Calculated properties

PBEsol run on hexagonal Ru₃Mn [P6₃/mmc], neutral antisite Ru on the Mn sublattice, 24-atom supercell (remark: doubtful) finished: net spin magnetic moment per cell = 0.017 μ_B, highest spin magnetic moment among all atomic sites = 0.012 μ_B
PBEsol run on trigonal Al₄As₃Sb [P3m1], neutral vacant Al site (site 1 of 4), 32-atom supercell (remark: doubtful: the moment doesn't fit the electron count, so bands are partly filled on this k-mesh) finished: net spin magnetic moment per cell = 0.783 μ_B, highest spin magnetic moment among all atomic sites = 0.152 μ_B
PBEsol run on monoclinic Al₃PAs₂ [Cc], neutral vacant Al site (site 2 of 3), 36-atom supercell (remark: doubtful: the moment doesn't fit the electron count, so bands are partly filled on this k-mesh) finished: net spin magnetic moment per cell = 1.214 μ_B, highest spin magnetic moment among all atomic sites = 0.120 μ_B
SCAN run on Ba3SrH6N2Se12 [P-6], P substituting for Se (2-fold site), 1 in 12 finished: net spin magnetic moment per cell = 1 μ_B, highest spin magnetic moment among all atomic sites = 0.440 μ_B
r2SCAN+rVV10 run on β-BiI [C2/m], Te substituting for I (site 2 of 2), 1 in 12 (remark: doubtful) finished: net spin magnetic moment per cell = 0.500 μ_B, highest spin magnetic moment among all atomic sites = 0.172 μ_B
MS2 run on tetragonal Cd₂SeS [P4̄m2], neutral vacant Cd site (next to 4 Se), 24-atom supercell (remark: doubtful) finished: net spin magnetic moment per cell = 0.283 μ_B, highest spin magnetic moment among all atomic sites = 0.048 μ_B
PBE run on tetragonal ZnCdMg₂O₄ [P4mm], neutral vacant Zn site, 32-atom supercell (remark: doubtful: the moment doesn't fit the electron count, so bands are partly filled on this k-mesh) finished: net spin magnetic moment per cell = 0.668 μ_B, highest spin magnetic moment among all atomic sites = 0.164 μ_B
r2SCAN run on monoclinic Hg₃Cd₂MgS₆ [Cm], neutral vacant Hg site (site 1 of 2), 36-atom supercell (remark: doubtful: the moment doesn't fit the electron count, so bands are partly filled on this k-mesh) finished: net spin magnetic moment per cell = 1.246 μ_B, highest spin magnetic moment among all atomic sites = 0.134 μ_B
PBEsol run on orthorhombic SnHfO₄ [Cmmm], N incorporated on the O sublattice (next to 2 Hf and 1 Sn), 6.25% N doping, -0.8% biaxial strain in the (010) plane ({110} in the parent tetragonal cell) finished: net spin magnetic moment per cell = 1 μ_B, highest spin magnetic moment among all atomic sites = 0.507 μ_B
PBEsol run on cubic BaZrO3 [Pm-3m], neutral Zr vacancy, 40-atom cell (remark: doubtful: the moment doesn't fit the electron count, so bands are partly filled on this k-mesh) finished: net spin magnetic moment per cell = 3.334 μ_B, highest spin magnetic moment among all atomic sites = 0.391 μ_B
mBJ run on rhombohedral GeSi₂N₄ [R3m], C incorporated on the N sublattice (site 4 of 4), 1-in-16 replacement finished: net spin magnetic moment per cell = 1 μ_B, highest spin magnetic moment among all atomic sites = 0.390 μ_B
PBE+D3(BJ) run on monoclinic GeSiO₄ [C2], N incorporated on the O sublattice (site 2 of 5), N doping level: 12.5% finished: net spin magnetic moment per cell = 1 μ_B, highest spin magnetic moment among all atomic sites = 0.529 μ_B
LDA run on trigonal V₂Si₃C₅ [P3m1], neutral antisite C on the Si sublattice (site 3 of 3), 40-atom supercell (remark: doubtful) finished: net spin magnetic moment per cell = 0.000 μ_B
PBE run on rock-salt PbS, neutral antisite S on the Pb sublattice, 32-atom supercell (remark: doubtful: the moment doesn't fit the electron count, so bands are partly filled on this k-mesh) finished: net spin magnetic moment per cell = 1.882 μ_B, highest spin magnetic moment among all atomic sites = 0.780 μ_B
PBE+D3 run on monoclinic Al₃Ga₂InP₆ [Cm], neutral vacant P site (site 1 of 6), 36-atom supercell (remark: doubtful: the moment doesn't fit the electron count, so bands are partly filled on this k-mesh) finished: net spin magnetic moment per cell = 0.629 μ_B, highest spin magnetic moment among all atomic sites = 0.160 μ_B
PBE run on monoclinic NbTaAgLiO₆ [C2], neutral Li self-interstitial, 30-atom supercell (remark: doubtful) finished: net spin magnetic moment per cell = 0.251 μ_B, highest spin magnetic moment among all atomic sites = 0.056 μ_B
PBE+D3(BJ) run on HfSnPtSe6 [P3m1], neutral Hf vacancy, 36-atom cell (remark: doubtful) finished: net spin magnetic moment per cell = 0.138 μ_B, highest spin magnetic moment among all atomic sites = 0.019 μ_B
r2SCAN run on monoclinic VTa₃O₁₀ [Pm], N incorporated on the O sublattice (site 10 of 10), N doping level: 10% finished: net spin magnetic moment per cell = 1 μ_B, highest spin magnetic moment among all atomic sites = 0.700 μ_B
RPBE run on monoclinic Al₃YO₆ [C2/m], neutral vacant Al site (6-fold site), 30-atom supercell finished: net spin magnetic moment per cell = 3.003 μ_B, highest spin magnetic moment among all atomic sites = 0.260 μ_B
LDA run on BiSbSeTe₂, neutral antisite Bi on the Se sublattice in a sheet, 20-atom supercell (remark: doubtful) finished: net spin magnetic moment per cell = 0.000 μ_B, highest spin magnetic moment among all atomic sites = 0.000 μ_B
SCAN run on zinc-blende GaP [F-43m], neutral Ga-on-P antisite, 32-atom cell (remark: doubtful: the moment doesn't fit the electron count, so bands are partly filled on this k-mesh) finished: net spin magnetic moment per cell = 0.889 μ_B, highest spin magnetic moment among all atomic sites = 0.113 μ_B
PBEsol run on ferroelectric TaLiO₃ [R3c], Hg incorporated on the Li sublattice, 1-in-14 replacement finished: net spin magnetic moment per cell = 1 μ_B, highest spin magnetic moment among all atomic sites = 0.393 μ_B
vdW-DF run on monoclinic Ta₂YLaO₈ [P2], Zr incorporated on the Ta sublattice (site 1 of 2), 1-in-4 replacement finished: net spin magnetic moment per cell = 0.947 μ_B, highest spin magnetic moment among all atomic sites = 0.173 μ_B
PBE run on SiO2 [C2], Ga substituting for Si (site 2 of 3), 1 in 8 finished: net spin magnetic moment per cell = 1 μ_B, highest spin magnetic moment among all atomic sites = 0.160 μ_B
r2SCAN run on ScAlN2 [P3m1], C substituting for N (next to 1 Al and 3 Sc), 1 in 18 finished: net spin magnetic moment per cell = 1 μ_B, highest spin magnetic moment among all atomic sites = 0.412 μ_B
LDA run on orthorhombic TiZrN₂I₂ [Pmm2], Se incorporated on the I sublattice (3-fold site), 1-in-8 replacement (remark: doubtful) finished: net spin magnetic moment per cell = 0.000 μ_B, highest spin magnetic moment among all atomic sites = 0.000 μ_B
RPBE run on cubic HfSiO₄ [F4̄3m], Ag incorporated on the Si sublattice, 1-in-4 replacement finished: net spin magnetic moment per cell = 1 μ_B, highest spin magnetic moment among all atomic sites = 0.177 μ_B
PBEsol run on rhombohedral FeBiO₃ [R3c], Pb incorporated on the Bi sublattice, 1-in-6 replacement finished: net spin magnetic moment per cell = 1 μ_B, highest spin magnetic moment among all atomic sites = 3.628 μ_B
r2SCAN run on rhombohedral Al₆C₃N₂ [R3̄m], Cl incorporated on the N sublattice, 1-in-6 replacement (remark: doubtful: the moment doesn't fit the electron count, so bands are partly filled on this k-mesh) finished: net spin magnetic moment per cell = 1.009 μ_B, highest spin magnetic moment among all atomic sites = 0.018 μ_B
r2SCAN run on rhombohedral In₂Sc₅N₇ [R3̄m], Ti incorporated on the Sc sublattice (site 1 of 3), Ti doping level: 20% (remark: doubtful) finished: net spin magnetic moment per cell = 0.111 μ_B, highest spin magnetic moment among all atomic sites = 0.082 μ_B
LDA run on hexagonal WSSe [P6̄m2], neutral vacant W site (next to 6 S), 24-atom supercell (remark: doubtful) finished: net spin magnetic moment per cell = 0.239 μ_B, highest spin magnetic moment among all atomic sites = 0.025 μ_B
PBEsol run on cubic Bi₄Si₃O₁₂ [I4̄3d], neutral vacant Bi site, 38-atom supercell (remark: doubtful) finished: net spin magnetic moment per cell = 0.229 μ_B, highest spin magnetic moment among all atomic sites = 0.010 μ_B